Simulation summary

r2SCAN meta-GGA predicts that tetragonal La₈RhPt₅ (space group I4̄) has a density of states at the Fermi energy including spin-orbit interaction of 0.98 per eV per atom and an atomization energy per atom with SOC of 5.45 eV/atom.